In$_2$TeSe$_2$ (P3m1, No. 156)
functional: r2SCAN, averaged at 300 K
mean hole mass: 1.18 mₑ